Computed values

Compound & Symmetry & Functional & Magnetization M [μB per atom] \\
\hline
Co2 In1 Ir2 Ti2 Zn1 & P$\bar{4}$m2, tetragonal & r2SCAN & 0.0 \\
Ni2FeTaO6 & R3 & r²SCAN+U & 0.0 \\
NiAu2F8 & C2 & r²SCAN+U+rVV10 & 0.0 \\
Br5 Fe1 Rb1 Sr1 & C2/c, monoclinic & r²SCAN+U+rVV10 & 0.0 \\
Pt4 Zn9 Zr11 & Cmmm, orthorhombic & r2SCAN & 0.0 \\
Zr2CoGe2 & C2/m & r2SCAN & 0.0 \\
Ba1 F7 W1 & P2$_1$/c, monoclinic & r²SCAN+U & 0.1 \\
Al8 Mn1 Pt2 & Immm, orthorhombic & r2SCAN & 0.0 \\
O2 Sn3 Sr9 & P$\bar{3}$m1, trigonal & r2SCAN & 0.0 \\
Cr5 Mo3 & Cmmm, orthorhombic & r2SCAN & 0.0 \\
Fe1 K1 O6 Te1 & P312, trigonal & r²SCAN+U & 0.3 \\
Ag1 Ga3 Y2 & Cm, monoclinic & r2SCAN & 0.1 \\
Am1 K1 O4 & C2/c, monoclinic & r2SCAN & 0.0 \\
Co2 Hf1 Y1 & P4/mmm, tetragonal & r2SCAN & 0.3 \\
Al1 Sc4 Zr1 & Cmmm, orthorhombic & r2SCAN & 0.0 \\
Li3 O4 Pt1 & P2/c, monoclinic & r2SCAN & 0.0 \\
Fe1 Ir2 Ni1 & I4/mmm, tetragonal & r2SCAN & 0.0 \\
Sc6NiSn2 & P-62m & r2SCAN & 0.4 \\
Ba1 O4 Ru1 & P2$_1$/c, monoclinic & r2SCAN & 0.0 \\
Cu3 Fe4 Mg1 O12 & Im$\bar{3}$, cubic & r²SCAN+U & 0.0 \\
La6BiO12 & R-3 & r2SCAN & 0.1 \\
Fe1 Ni4 Pt4 & I4/mmm, tetragonal & r2SCAN & 0.9 \\
Ba3 Mo1 O9 Pu2 & P2/m, monoclinic & r2SCAN & 0.7 \\
Fe1 Mn1 Si2 & P2$_1$, monoclinic & r2SCAN & 0.8 \\